DFT results

ωB97X-D3(BJ) predicts that the product complex of the vapor-phase ligand redistribution ZrCl4 + GeH4 → ZrHCl3 + GeH3Cl (total electron spin 0) has a Zr–Cl distance (bond broken in the reaction) of 2.74 Å, a Mayer bond order of the Zr–Cl bond broken in the reaction of 0.35, a Ge–H distance (bond broken in the reaction) of 2.83 Å, a Mayer bond order of the Ge–H bond broken in the reaction of 0.03, a separation of the zirconium and hydrogen atoms between which the reaction forms a bond of 1.84 Å and a Mayer bond order of the Zr–H bond formed in the reaction of 0.93.